{"compound": "tetragonal germanium disulfide", "space_group": "I-42d", "method": "r2SCAN+rVV10", "density ρ [g cm⁻³]": 3.25, "energy above the convex hull of competing phases [meV/atom]": -118, "E_coh per atom [eV atom⁻¹]": 3.80, "measured": "GeS2 (phase not stated): cohesive energy = 3.63 eV per atom (heats of formation); GeS2 (β (low-temperature form)): density = 2.99 g/cm³"}
{"compound": "AgHfRbSTe2", "space_group": "P2_1/m", "method": "DFT-r2SCAN", "density ρ [g cm⁻³]": 6.20, "energy above the convex hull of competing phases [meV/atom]": -2, "E_coh per atom [eV atom⁻¹]": 4.04}
{"compound": "AlCMn2", "space_group": "P6_3/mmc", "method": "DFT-r2SCAN", "density ρ [g cm⁻³]": 5.47, "energy above the convex hull of competing phases [meV/atom]": -6, "E_coh per atom [eV atom⁻¹]": 4.62, "total density of states (TDOS) at EF [per eV per atom]": 0.33}
{"compound": "HgNb6S14", "space_group": "P1", "method": "r2SCAN+rVV10", "density ρ [g cm⁻³]": 4.86, "energy above the convex hull of competing phases [meV/atom]": 93, "E_coh per atom [eV atom⁻¹]": 4.99}
{"compound": "AlN4NaSi2", "space_group": "Pc", "method": "DFT-r2SCAN", "density ρ [g cm⁻³]": 3.22, "energy above the convex hull of competing phases [meV/atom]": 103, "E_coh per atom [eV atom⁻¹]": 5.36}
{"compound": "Br6Cl26Mg15Os", "space_group": "R-3m", "method": "r2SCAN+rVV10", "density ρ [g cm⁻³]": 2.98, "energy above the convex hull of competing phases [meV/atom]": 32, "E_coh per atom [eV atom⁻¹]": 3.63}
{"compound": "Cd2Mg2SeTe3", "space_group": "C2", "method": "r2SCAN+rVV10", "density ρ [g cm⁻³]": 4.75, "energy above the convex hull of competing phases [meV/atom]": 42, "E_coh per atom [eV atom⁻¹]": 2.91}
{"compound": "Ba4NiO6", "space_group": "R-3c", "method": "r2SCAN+rVV10", "density ρ [g cm⁻³]": 6.39, "energy above the convex hull of competing phases [meV/atom]": 52, "E_coh per atom [eV atom⁻¹]": 5.20}